ordered SrZr0.5Ti0.5O3 (space group Pmm2)
functional: LDA
theoretical smallest direct gap: 2.843 eV

ordered PbZr0.5Hf0.5O3 (space group Pmm2), ε_biax = -2% in the (001) plane
functional: PBEsol
theoretical smallest direct gap: 2.634 eV

Sc2GaN3 (space group P-3m1), +2.4% biaxial strain in the (0001) plane, other dimensions held
functional: PBEsol
theoretical smallest direct gap: 2.000 eV

ordered W0.5Mo0.5S2, two-dimensional crystal, uniaxial ΔL/L0 = +2% along the in-plane direction orthogonal to a shortest lattice vector
functional: HSE03
theoretical smallest direct gap: 2.091 eV

ZnO (space group F-43m), +1.8% shear strain between [001] and [110]
functional: GW (G₀W₀@PBE)
theoretical smallest direct gap: 1.796 eV
observed: unstrained ZnO (zinc blende, F-43m): band gap = 3.27 eV

ordered Hf0.75Zr0.25O2 (space group Amm2), under +3.38% shear between [010] and [100]
functional: HSE06@PBE
theoretical smallest direct gap: 6.264 eV

InGaAl2O6 (space group R3)
functional: LAK
theoretical smallest direct gap: 4.118 eV

Al1 O6 Sc3 (space group R3), in the unit cell of Ga3AlO6
functional: WC
theoretical smallest direct gap: 4.684 eV

ordered Ga0.5Al0.5As0.25P0.75 (space group Fmm2), under uniaxial strain of +2% in the [010] direction, other dimensions fixed
functional: PBE
theoretical smallest direct gap: 1.363 eV

ordered Hg0.5Zn0.5S (space group P63mc), at 1.5 GPa
functional: PBE
theoretical smallest direct gap: 0.400 eV

InTe, sheet, +2% biaxial strain in its plane
functional: PBE0@PBE
theoretical smallest direct gap: 2.244 eV

In3GaSe2S2 (space group P3m1), +3% biaxial strain in the (0001) plane
functional: PBE0@PBE
theoretical smallest direct gap: 0.764 eV

C2 Cu1 O6 Sb1 (space group R-3)
functional: PBEsol
theoretical smallest direct gap: 1.028 eV

Hf1 O8 Si2 Sn1 (space group Immm)
functional: PBE0@PBE
theoretical smallest direct gap: 5.178 eV

ordered MoS1.5Te0.5 (space group P3m1), under uniaxial strain of -1.5% in the [0001] direction
functional: B3LYP
theoretical smallest direct gap: 1.758 eV

ordered GaTe0.25Se0.5S0.25, two-dimensional crystal
functional: GLLB-SC
theoretical smallest direct gap: 2.408 eV